DFT results

When AlB₄N₅ (Imm2) is calculated with PET-OMat-S (machine-learned potential) (remark: without LO-TO splitting), the maximum zone-center phonon frequency (no LO-TO splitting) is 1117 1/cm.

We ran PBEsol on weberite-type La3TaO7 (Cmcm) (-2% uniaxial strain along [010]) (remark: without LO-TO splitting) and found that its maximum zone-center phonon frequency (no LO-TO splitting) is 835 1/cm.